Simulation summary

Q: What does rMS-RPBEl give for trigonal BaSi2 (space group #164) (-2.4% uniaxial strain along [11-20])?
A: The density of states within about 0.2 eV of the Fermi level is 0.270 states/eV per atom, the mean Fermi velocity is 5.637 10⁵ m/s, the energy relative to the unstrained cell is 4.605 meV/atom and the uniaxial stress, positive in tension is -2.443 GPa.

Task: estimate the LDA (VWN) result for rutile NbO2 (space group #136).
Answer: density of states within about 0.2 eV of the Fermi level 0.492 states/eV per atom

Task: estimate the mBEEF result for trigonal CMo2 (space group #164) (+0.75% biaxial strain in the (10-10) plane).
Answer: density of states within about 0.2 eV of the Fermi level 0.461 states/eV per atom, mean Fermi velocity 6.529 10⁵ m/s, energy relative to the unstrained cell 2.292 meV/atom and mean in-plane stress, positive in tension 4.161 GPa

Task: estimate the GGA-PBEsol result for cubic MgAuGa (space group #216).
Answer: density of states within about 0.2 eV of the Fermi level 0.385 states/eV per atom and mean Fermi velocity 10.36 10⁵ m/s

Q: What does HSE06 give for Ge3C (space group P3m1)?
A: The density of states within about 0.2 eV of the Fermi level is 0.106 states/eV per atom.

Task: estimate the optB88-vdW result for hexagonal Ag5Pd (space group #189) (on the lattice of Ag5In).
Answer: density of states within about 0.2 eV of the Fermi level 0.289 states/eV per atom

Q: What does SCAN give for cubic NbPt2 (space group #227)?
A: The density of states within about 0.2 eV of the Fermi level is 0.985 states/eV per atom.

Task: estimate the r²SCAN result for tetragonal CuNiSn (space group #131).
Answer: density of states within about 0.2 eV of the Fermi level 0.408 states/eV per atom